Simulation summary

Q: What does DFT-LDA give for a (11-20)-oriented surface of TlSbPBr [R3m] (thickness t = 4.0 Å) (remark: doubtful: it includes the strain energy of another functional's geometry)?
A: The surface energy per unit area is 0.38 J/m2.

Q: What does PW91 give for Br_Te (6-fold site) in a sheet of Sb2Te3 (dopant: Br, 8.33%) (remark: doubtful: the moment doesn't fit the electron count, so bands are partly filled on this k-mesh)?
A: The total spin moment ms of the cell is 0.519 Bohr magnetons and the maximum local spin moment is 0.021 Bohr magnetons.

Task: estimate the DFT (PBEsol) result for neutral Ta_Mo in a sheet of TaMoS4 (simulation box of 36 atoms).
Answer: work function φ 5.96 eV

Task: estimate the DFT (PBEsol) result for a (11-20)-oriented surface of hexagonal WN [P-6m2] (thickness t = 7.1 Å).
Answer: surface energy per unit area 2.16 J/m2

Q: What does PET-OMat-S (machine-learned potential) give for Na2CuTiS4 [P-6m2]?
A: The formation energy from the elements is -0.76 eV per atom.

Q: What does DFT (r2SCAN) give for a (100)-oriented surface of KNi2Se2 [I4/mmm] (thickness t = 3.9 Å)?
A: The surface energy per unit area is 0.35 J/m2.

Task: estimate the DFT (PBEsol) result for InVO3 [R3c].
Answer: lattice parameter a 5.295 Å, cell parameter along the c axis 13.67 Å, ρ_calc 6.413 g/cm^3, average nearest-neighbor distance 2.007 Å and average bond length from V to its 6 closest atoms 2.008 Å

Q: What does PBEsol+D3 give for Cd2PI [P3m1] (remark: doubtful: the gap is so narrow that the bands may be crossed or inverted)?
A: The calculated direct band gap is 0.042 eV.

Task: estimate the hybrid DFT (HSE06) result for a (001)-oriented surface of TiGeO4 [P2_1/c] (thickness t = 7.4 Å).
Answer: calculated electronic band gap 3.62 eV

Task: estimate the DFT (r2SCAN) result for In [R-3m].
Answer: DOS near EF (about ±0.4 eV) 0.404 states/eV per atom

Q: What does SevenNet-l3i5 (machine-learned potential) give for TiSe [Pnma]?
A: The formation energy from the elements is -1.14 eV per atom.
Measurements on TiSe (phase not stated) find a formation enthalpy of -222 kJ/mol (298.15 K, provisional value, uncertainty 42 kJ/mol, phase homogeneity range uncertain, calorimetry).

Q: What does DFT (PBEsol) give for Fe2SbAsS2 [P-1] (remark: doubtful)?
A: The reciprocal of the direction-averaged inverse hole effective mass is 1.369 m_e.

Q: What does DFT (PBEsol) give for Cd_In (next to 4 As) in In2GaPAs2 [Imm2] (1-in-10 replacement) (remark: doubtful: it includes the strain energy of another functional's geometry)?
A: The substitution energy is 0.78 eV.

Q: What does DFT (PBE) give for a (110) film of KCl (about 8 Å thick)?
A: The lattice parameter a is 3.821 Å, the unit-cell edge length b is 5.404 Å, the average nearest-neighbor distance is 3.284 Å and the thickness between the outermost atoms is 5.424 Å.

Q: What does DFT-LDA give for a (001)-oriented surface of ScInN2 [I4_1/amd] (thickness t = 9.1 Å)?
A: The CBM depth below vacuum is 4.01 eV.

Q: What does DFT (PBEsol) give for Ge substituting for Sc in ScGa2AlN4 [P-42m] (1 in 4)?
A: The substitution energy is 3.55 eV.